First-principles data

Formula; Space group; Case; Method; Peak thermoelectric power factor per relaxation time at 300 K [×10¹⁰ W/(m K² s)]; Peak thermoelectric power factor per relaxation time at 600 K [×10¹⁰ W/(m K² s)]
cubic Mg5Pd10Si16; F-43m; hole-type charge carriers; HSE06 with spin–orbit coupling; 8.0; 0.050